DFT results

paolovite (SnPd₂), tungsten atom occupying a tin lattice site (W_Sn), 1/8 substitution / MS-B86bl (remark: doubtful: it includes the strain energy of another functional's geometry) / substitution energy 2.92 eV